First-principles data

Task: estimate the optB88-vdW result for the (0001) facet of tantalum digermanide (TaGe2) [P6222, #180] (6.8-Å-thick slab).
Answer: work function 4.5 eV

Q: What does PBEsol give for the NiRu (110) surface [P4/mmm, #123] (5.4-Å-thick slab)?
A: The work function is 4.9 eV.